Computed values

[r2SCAN meta-GGA] threefold-coordinated Si with two C and one N neighbours and an unpaired dangling bond, near the nitrided SiO2/4H-SiC(11-20) interface, 0.6 Å into the 4H-SiC from interface 2, total charge 0, reaction: Si-H + HF → Si-F + H2 (remark: one path at one site in one model; not checked against measurements): forward barrier height = 1.32 eV, backward barrier = 2.01 eV, reaction energy ΔE_r (E_FS − E_IS) = -0.69 eV
[HSE06 hybrid DFT] regular Si-N bond near the interface of nitrided SiO2 on Si(001), 1.5 Å into the amorphous SiO2 from interface 1, total charge 0, reaction: Si-N + H2 → Si-H + H-N (remark: one path at one site in one model; may include a change elsewhere in the stack; the reactants have a lower arrangement; not checked against measurements): forward barrier height = 1.98 eV, reaction energy ΔE_r (E_FS − E_IS) = 0.06 eV